* F5 La1 Mn1 (space group C2/c, #15): r2SCAN+U ΔHf -3.75 eV per atom
* full-Heusler Ru2VSi: r2SCAN ΔHf -0.64 eV per atom